{"formula": "CdScCeH7", "sg": "Pm", "xc": "r²SCAN+rVV10", "formation energy [eV/atom]": -0.37}